Calculated properties

Task: estimate the r2SCAN with spin–orbit coupling result for holes in the valence band of SrLaAuS$_3$ (No. 63).
Answer: (PF/τ)_max (300 K) 6.6 ×10¹⁰ W/(m K² s), (PF/τ)_max (600 K) 19 ×10¹⁰ W/(m K² s) and (PF/τ)_max (900 K) 29 ×10¹⁰ W/(m K² s)